DFT results

| Formula | Case | Method | Remark | Result |
|---|---|---|---|---|
| the gas-phase reaction Ta(NEt)(OiPr)3 → Ta(NEt)H(OiPr)2 + Me2CO | - | ωB97M(2)//PBE0-D3(BJ) | not checked against measurements; the saddle lies below the separated products | one-step activation enthalpy at 298 K 184.1 kJ mol⁻¹ |
| the gas-phase reaction SiI2(CH3)2 → SiI2CH2 + CH4 | - | CCSD(T)//PBE0-D3(BJ) | the same calculation in ωB97M-V missed its lab check on main-group barriers | ΔH‡(298 K), single step 388.1 kJ mol⁻¹ |
| reaction of GeCl$_4$ with CH$_3$OH to form GeCl$_3$OCH$_3$ and HCl in the gas phase | - | PBE0-D3(BJ)//ωB97X-D3(BJ) | the same calculation in ωB97M-V missed its lab check on activation energies | ΔH‡(298 K) relative to separated reactants on the singlet surface 62.7 kJ mol⁻¹ |
| gas-phase insertion Pt(MeCp)(CH3)3 + SiH2 → Pt(SiH2CH3)(MeCp)(CH3)2 | - | r²SCAN-D4//ωB97X-D3(BJ) | the same calculation in ωB97M-V missed its lab check on activation energies; a lower saddle may exist | ΔH‡(298 K) relative to separated reactants on the singlet surface -29.0 kJ mol⁻¹ |
| gas-phase reaction MoCpH(CO)3 + H2 → MoH2(CO)3 + CpH | - | ωB97M-V//PBE0-D3(BJ) | not checked against measurements; the saddle lies below the separated products; oxidative addition wasn't searched | single-step enthalpy barrier at 298 K from separated reactants 258.7 kJ mol⁻¹; one-step Gibbs free energy barrier at 298 K and 1 bar relative to the separated reactants 292 kJ mol⁻¹; one-step Gibbs free energy barrier at 500 K and 1 bar relative to the separated reactants 317 kJ mol⁻¹; one-step Gibbs free energy barrier at 700 K and 1 bar relative to the separated reactants 342 kJ mol⁻¹ |
| the gas-phase reaction SnH3(CF3) → SnH2 + CHF3 | - | PBE0-D3(BJ) | not checked against measurements | one-step activation enthalpy at 298 K 218.8 kJ mol⁻¹; entropy change from reactants to transition state at 298 K and 1 bar, one step 11 J/(mol K) |
| reaction CuI(g) + Si$_2$H$_6$(g) → Cu(SiH$_3$)(g) + SiH$_3$I(g) | - | PW6B95-D3(BJ)//ωB97X-D3(BJ) | not checked against measurements; the saddle lies below the separated products | ΔH‡(298 K) relative to separated reactants on the singlet surface -8.6 kJ mol⁻¹ |
| the gas-phase reaction AlH2(EtCp) → AlH + EtCpH | EtCpH: 1-ethylcyclopentadiene | ωB97M-V//PBE0-D3(BJ) | this method missed its lab check on main-group barriers; a bond opens before this saddle, over an unknown barrier | ΔH‡(298 K), single step 210.9 kJ mol⁻¹ |
| gas-phase reaction La(NEt2)3 → LaH(NEt2)2 + EtN=CHMe | - | r²SCAN-D4//PBE0-D3(BJ) | not checked against measurements; the saddle lies below the separated products | one-step activation enthalpy at 298 K 93.6 kJ mol⁻¹ |
| gas-phase reaction SeH(OEt) → Se + EtOH | - | ωB97M(2)//PBE0-D3(BJ) | not checked against measurements; the products need a change of spin | one-step activation enthalpy at 298 K 166.2 kJ mol⁻¹ |
| gas-phase H$_2$O activation by CuCl through oxidative addition to yield CuH(OH)Cl | - | r²SCAN-D4//ωB97X-D3(BJ) | the same calculation in ωB97M-V missed its lab check on activation energies | ΔH‡ (298 K, triplet path, vs. separated reactants) 210.5 kJ mol⁻¹ |
| gas-phase reaction Mn(MeCp)(CO)3 + H2O → Mn(OH)(CO)3 + MeCpH | - | r²SCAN-D4//PBE0-D3(BJ) | not checked against measurements; the saddle lies below the separated products; the barrier from the reactants' complex may be much higher | single-step enthalpy barrier at 298 K from separated reactants 173.3 kJ mol⁻¹ |
| gas-phase reaction Rh(Me-amd)(cod) + NH3 → Rh(NH2)(cod) + HMe-amd | Me-amd: N,N'-dimethylacetamidinato, cod: 1,5-cyclooctadiene | ωB97M(2)//PBE0-D3(BJ) | not checked against measurements; the saddle lies below the separated products; the reactants first form a complex; the barrier from the reactants' complex may be much higher | single-step enthalpy barrier at 298 K from separated reactants 1.3 kJ mol⁻¹ |
| the gas-phase protolysis SnCl2 + HCOOH → Sn(HCOO)Cl + HCl | - | r²SCAN-D4//ωB97X-D3(BJ) | the same calculation in ωB97M-V missed its lab check on activation energies; the saddle lies below the separated products | ΔH‡(298 K) relative to separated reactants on the singlet surface -6.3 kJ mol⁻¹ |
| TaCl$_5$ + HN(CH$_3$)$_2$ → Ta(N(CH$_3$)$_2$)Cl$_4$ + HCl (protonolysis, gas phase) | - | PW6B95-D3(BJ)//ωB97X-D3(BJ) | the same calculation in ωB97M-V missed its lab check on activation energies | ΔH‡(298 K) relative to separated reactants on the singlet surface 35.0 kJ mol⁻¹ |
| gas-phase reaction HN(CH3)2 + SiH(NH2)3 → H2 + Si(NH2)3(N(CH3)2) | second reactant: a molecular model of a hydride on nitride; surface modeled: silicon nitride | ωB97M-V//ωB97X-D3(BJ) | not checked against measurements | ΔH‡(298 K) relative to separated reactants on the singlet surface 104.4 kJ mol⁻¹ |
| the gas-phase abstraction Zn(CH3)2 + H → Zn(CH2)(CH3) + H2 | - | CCSD(T)//ωB97X-D3(BJ) | the same calculation in ωB97M-V missed its lab check on activation energies; its basis overbinds saddles with such heavy atoms, so the barrier is probably too low | enthalpy of activation at 298 K (doublet pathway, from separated reactants) 33.1 kJ mol⁻¹ |
| the gas-phase reaction SiH(NMe2)3 + NH3 → SiH(NH2)(NMe2)2 + HNMe2 | - | ωB97M-V//PBE0-D3(BJ) | not checked against measurements; the barrier from the reactants' complex may be much higher | single-step enthalpy barrier at 298 K from separated reactants 109.5 kJ mol⁻¹; one-step Gibbs free energy barrier at 298 K and 1 bar relative to the separated reactants 160 kJ mol⁻¹; one-step Gibbs free energy barrier at 500 K and 1 bar relative to the separated reactants 195 kJ mol⁻¹; one-step Gibbs free energy barrier at 700 K and 1 bar relative to the separated reactants 229 kJ mol⁻¹ |
| gas-phase reaction SiMe3(OEt) + NH3 → SiMe3(NH2) + EtOH | - | r²SCAN-D4//PBE0-D3(BJ) | not checked against measurements; the barrier from the reactants' complex may be much higher | single-step enthalpy barrier at 298 K from separated reactants 133.9 kJ mol⁻¹ |
| gas-phase reaction Ru(acac)3 → Ru(acac)2(CH3) + CH3C(O)CHCO | acac: acetylacetonate | RPBE//ωB97M-V | the same calculation in ωB97M-V missed its lab check on main-group barriers; a bond opens before this saddle, over an unknown barrier | ΔH‡(298 K), single step 207.9 kJ mol⁻¹ |
| gas-phase reaction W(OtBu)6 + NH3 → W(NH2)(OtBu)5 + tBuOH | - | ωB97M(2)//PBE0-D3(BJ) | not checked against measurements; the barrier from the reactants' complex may be much higher | single-step enthalpy barrier at 298 K from separated reactants 181.0 kJ mol⁻¹ |
| gas-phase reaction Ga(Me-amd) + H2O → Ga(OH) + HMe-amd | Me-amd: N,N'-dimethylacetamidinato | CCSD(T)//PBE0-D3(BJ) | not checked against measurements; the saddle lies below the separated products; the reactants first form a complex; the barrier from the reactants' complex may be much higher | single-step enthalpy barrier at 298 K from separated reactants -18.1 kJ mol⁻¹ |
| gas-phase reaction Mo(OMe)6 → MoH(OMe)5 + HCHO | - | r²SCAN-D4//PBE0-D3(BJ) | not checked against measurements | one-step activation enthalpy at 298 K 208.2 kJ mol⁻¹ |
| gas-phase reaction Si2H6 → SiH2 + SiH4 | - | r²SCAN-D4//ωB97M-V | the same calculation in ωB97M-V missed its lab check; the saddle lies below the separated products | one-step activation enthalpy at 298 K 170.3 kJ mol⁻¹ |
| gas-phase reaction SnI4 + H2S → SnI3(SH) + HI | - | r²SCAN-D4//PBE0-D3(BJ) | not checked against measurements; the barrier from the reactants' complex may be much higher | single-step enthalpy barrier at 298 K from separated reactants 75.7 kJ mol⁻¹ |
| gas-phase reaction Si(NEtMe)4 + H2O → Si(NEtMe)3(OH) + HNEtMe | - | PBE0-D3(BJ) | not checked against measurements; the barrier from the reactants' complex may be much higher | single-step enthalpy barrier at 298 K from separated reactants 104.3 kJ mol⁻¹; activation entropy at 298 K and 1 bar for a single step, relative to separated reactants -173 J/(mol K) |
| gas-phase reaction IrCl(PF3)2 + NH3 → Ir(NH2)(PF3)2 + HCl | - | ωB97M-V//PBE0-D3(BJ) | not checked against measurements; the saddle lies below the separated products; the barrier from the reactants' complex may be much higher | single-step enthalpy barrier at 298 K from separated reactants 52.3 kJ mol⁻¹; one-step Gibbs free energy barrier at 298 K and 1 bar relative to the separated reactants 96 kJ mol⁻¹; one-step Gibbs free energy barrier at 500 K and 1 bar relative to the separated reactants 127 kJ mol⁻¹; one-step Gibbs free energy barrier at 700 K and 1 bar relative to the separated reactants 157 kJ mol⁻¹ |
| the gas-phase protolysis Ru(EtCp)(dmpd) + CH3OH → Ru(CH3O)(EtCp) + Hdmpd | Hdmpd: 2,4-dimethyl-1,3-pentadiene, dmpd: 2,4-dimethylpentadienyl | PBE0-D3(BJ)//ωB97X-D3(BJ) | the same calculation in ωB97M-V missed its lab check on activation energies; the saddle lies below the separated products | ΔH‡(298 K) relative to separated reactants on the singlet surface 73.8 kJ mol⁻¹ |
| the gas-phase abstraction NiCl2 + H → NiCl + HCl | - | r²SCAN-D4//ωB97X-D3(BJ) | the same calculation in ωB97M-V missed its lab check on activation energies; the saddle lies below the separated products | enthalpy of activation at 298 K (doublet pathway, from separated reactants) -162.0 kJ mol⁻¹ |
| gas-phase oxidative addition Rh(MeCp) + NH3 → RhH(MeCp)(NH2) | - | PBE0-D3(BJ)//ωB97X-D3(BJ) | the same calculation in ωB97M-V missed its lab check on activation energies | ΔH‡(298 K) relative to separated reactants on the singlet surface 12.8 kJ mol⁻¹ |
| gas-phase reaction Al(acac)3 + NH3 → Al(NH2)(acac)2 + Hacac | acac: acetylacetonato | r²SCAN-D4//ωB97M-V | not checked against measurements; the saddle lies below the separated products; the barrier from the reactants' complex may be much higher | single-step enthalpy barrier at 298 K from separated reactants 131.0 kJ mol⁻¹ |
| vapor-phase ligand metathesis of Co(CH$_2$CHCH$_2$)(CO)$_3$ with SiH$_2$Cl$_2$ giving CoCl(CO)$_3$ and SiH$_2$ClCH$_2$CHCH$_2$ | - | r²SCAN-D4//ωB97X-D3(BJ) | not checked against measurements | ΔH‡ (298 K, triplet path, vs. separated reactants) 177.2 kJ mol⁻¹ |